crystal, symmetry, system, theory, remark, result
FeSn intermetallic, Cmmm, -, optB86b-vdW, -, net spin moment 0.82 μB/atom
calcium hafnium zirconium antimonide (Ca2HfZrSb4), P2/m, "neutral Sb on the Hf site (SbHf), supercell size: 32 atoms", HISS, -, density of states N(E) averaged over approximately E_F ± 0.4 eV 0.151 states/eV per atom
Bi2Br2MgMnS4, C2/m, "As atom occupying a S lattice site (AsS) (4-fold site), 1 out of 12", r2SCAN, not the ground state, calculated largest eigenvalue gap in the neighborhood of the Fermi level 0.931 eV; calculated E_gap (HOMO-LUMO) 0.140 eV
Ga, -, "(010) film, about 12 Å thick", PBEsol+D4, doubtful, density of states N(E) averaged over approximately E_F ± 0.2 eV 0.420 states/eV per atom
iron chromium sulfide (FeCr2S4), C2/m, -, r2SCAN, -, min. internuclear distance 2.214 Å
hafnium nickel silicide (HfNi2Si2), I4/mmm, "Ru atom occupying a Hf lattice site (RuHf), 1 out of 5", LDA, doubtful: it includes the strain energy of another functional's geometry, energy of substitution 3.04 eV
beryllium zinc telluride (BeZnTe2), I-42d, -, r2SCAN, -, volume per atom 25.4 Å^3/atom
Al5AsSb4(100), Imm2, t_film = 6.4 Å, HSE06, -, EA 4.80 eV
tantalum germanide (Ta10Ge7), P-31m, "(10-10)-oriented surface, t_film = 13.4 Å", HSE06, -, density of states N(E) averaged over approximately E_F ± 0.2 eV 0.460 states/eV per atom
Ag2S3SnTeZn, P1, "P atom occupying a S lattice site (PS) (site 2 of 2), 1 out of 15", HSE06, -, calculated largest eigenvalue gap in the neighborhood of the Fermi level 0.793 eV; calculated E_gap (HOMO-LUMO) 0.000 eV
strontium copper manganese selenide (SrCuMnSe3), Cmcm, -, PBEsol, -, longitudinal sound speed in the polycrystalline material 3.893 km s⁻¹; polycrystalline shear wave velocity 2.003 km s⁻¹; elastic-constant Debye temperature T_D 243.7 K
CoRh2Te4, -, "(001) film, about 12 Å thick (on the ordered crystal's own axes), with S for the outermost Te", r2SCAN, -, work function φ 5.17 eV
gamma-MoC, P-6m2, "Lu substituting for Mo, 1 in 18", r2SCAN+SOC, -, density of states N(E) averaged over approximately E_F ± 0.4 eV 0.327 states/eV per atom
magnesium vanadium oxide (MgVO2), I41/amd, "Ca atom occupying a Mg lattice site (Ca_Mg), 1 out of 8", LAK, -, total spin moment per cell 0.000 μB; maximum local spin moment 2.546 μB
CoNi3 intermetallic, P-6m2, "neutral vacancy on the Ni sublattice (VNi) (next to 12 Ni), Ni-rich limit, 36-atom supercell", r2SCAN+rVV10, doubtful: it includes the strain energy of another functional's geometry, E_f 1.69 eV
InGa3Se3S, Pm, "sheet, 2 layers", r2SCAN+D4+SOC, -, calculated band gap 1.97 eV